At the PBEsol level, AlCaInSe4 in I-4 (remark: doubtful) shows a hole conductivity effective mass (directional harmonic mean) of 1.097 m_e.